DFT results

low-density a-InGaZnO4 (ρ = 5.53 g/cm³), In atom (bonded to 6 O; 3.57 Å from the defect) at interstitial H (charge +1; as a hydroxyl; nearest metals Ga at 2.4 Å, Ga at 2.5 Å, In at 2.7 Å, Ga at 2.8 Å and In at 3.5 Å)
functional: LAK on r²SCAN geometries
remark: such values missed their lab check, which had only other elements; a learned potential made the glass
quadrupole coupling constant C_Q of ¹¹⁵In: 198 MHz